Q: What does HISS give for H_i in a-Ga-Sn-O (Ga:Sn = 1:1) (remark: a learned potential made the glass; not checked against measurements; in r2SCAN it would probably ionise first at some sites)?
A: The standard deviation over sites of the lowest single-hop migration barrier for H moving between metal atoms, charge state -1 is 0.69 eV.

Task: estimate the HSE06 (relaxed in HSE06) result for interstitial H in amorphous In-Sn-Zn oxide (In:Sn:Zn = 1:1:1) (remark: a learned potential made the glass; not checked against measurements; only 5 of 18 sites gave a value; a larger cell would probably lower r2SCAN's barrier at some sites).
Answer: σ over sites of the lowest single-hop barrier for metal-bonded H to hydroxyl, charge -1 0.27 eV

Q: What does HISS give for oxygen interstitial defect in amorphous In-Ga-Zn oxide of metal composition In:Ga:Zn = 2:1:3 (remark: a learned potential made the glass; not checked against measurements; it may sooner change its charge at most sites; a lower hop is often missed)?
A: The standard deviation over sites of the lowest single-hop barrier (charge 0, the O-O bond passes to another pair of O) is 0.20 eV.

Q: What does HSE06 (relaxed in HSE06) give for F interstitial defect in a low-density amorphous InGaZnO$_{4}$ network (5.53 g cm⁻³) (remark: a learned potential made the glass; not checked against measurements; a lower hop is often missed; one hop doesn't show how mobile it is)?
A: The σ$_{site}$ of the lowest single-jump barrier for F migration, charge -1 is 0.46 eV.

Task: estimate the r2SCAN result for a-Ga$_{2}$O$_{3}$ with interstitial F (remark: a learned potential made the glass; not checked against measurements; a lower hop is often missed; one hop doesn't show how mobile it is).
Answer: σ$_{site}$ of the lowest single-jump barrier for F migration, charge -1 0.45 eV

Task: estimate the HISS result for interstitial O in amorphous In-Ga oxide (In:Ga = 1:2) (remark: a learned potential made the glass; not checked against measurements; it may sooner change its charge at most sites; a lower hop is often missed).
Answer: standard deviation over sites of the lowest single-hop barrier (charge 0, the O-O bond passes to another pair of O) 0.20 eV

Q: What does DD-PBE0 give for fluorine interstitial defect in amorphous In-Ga-Zn oxide of metal composition In:Ga:Zn = 4:1:1 (remark: a learned potential made the glass; not checked against measurements; a lower hop is often missed; one hop doesn't show how mobile it is)?
A: The σ$_{site}$ of the lowest single-jump barrier for F migration, charge -1 is 0.45 eV.

Q: What does DD-PBE0 give for F_i in a-In-Zn-O (In:Zn = 1:5) (remark: a learned potential made the glass; not checked against measurements; a lower hop is often missed; one hop doesn't show how mobile it is)?
A: The σ$_{site}$ of the lowest single-jump barrier for F migration, charge -1 is 0.43 eV.

Task: estimate the r2SCAN result for F on O's site in amorphous Ga-Zn oxide (Ga:Zn = 1:2) (remark: a learned potential made the glass; not checked against measurements; a lower hop is often missed; one hop doesn't show how mobile it is; the sites that gave a value needn't be typical).
Answer: σ$_{site}$ of the lowest single-jump barrier for F migration, charge +1 0.40 eV

Q: What does DD-PBE0 give for oxygen vacancy in amorphous In–Mg–O (In:Mg = 5:1) (remark: a learned potential made the glass; not checked against measurements)?
A: The SD over sites of the lowest one-hop vacancy diffusion barrier, charge state +2 is 0.30 eV.

Q: What does HISS give for an O vacancy holding two H in amorphous In-Ga oxide (In:Ga = 1:1) (remark: a learned potential made the glass; not checked against measurements)?
A: The standard deviation over sites of the lowest single-hop migration barrier for H moving between metal atoms, charge state 0 is 0.62 eV and the site-to-site standard deviation of the lowest single-hop barrier from two metal-bound H atoms to one metal-bound H and a hydroxyl group in charge state 0 is 0.09 eV.

Task: estimate the HSE06 (relaxed in HSE06) result for oxygen vacancy in amorphous In–Al–O (In:Al = 2:1) (remark: a learned potential made the glass; not checked against measurements).
Answer: SD over sites of the lowest one-hop vacancy diffusion barrier, charge state +2 0.29 eV

Task: estimate the HSE06 result for the O-site F dopant in amorphous InGaZnO (In/Ga/Zn = 1/3/2) (remark: a learned potential made the glass; not checked against measurements; a lower hop is often missed; one hop doesn't show how mobile it is; the sites that gave a value needn't be typical).
Answer: σ$_{site}$ of the lowest single-jump barrier for F migration, charge +1 0.45 eV

Q: What does HSE06 give for hydrogen interstitial defect in amorphous In-Ga-Mg oxide of metal composition In:Ga:Mg = 1:1:1 (remark: a learned potential made the glass; not checked against measurements; in r2SCAN it would probably ionise first at some sites)?
A: The standard deviation over sites of the lowest single-hop migration barrier for H moving between metal atoms, charge state -1 is 0.31 eV.

Task: estimate the HSE06 result for an O vacancy occupied by a single H atom in amorphous In-Sn-Zn-O (In:Sn:Zn = 4:1:1) (remark: a learned potential made the glass; not checked against measurements; in r2SCAN it would probably ionise first at some sites).
Answer: standard deviation over sites of the lowest single-hop migration barrier for H moving between metal atoms, charge state +1 0.66 eV and σ over sites of the lowest single-hop barrier for metal-bonded H to hydroxyl, charge +1 0.36 eV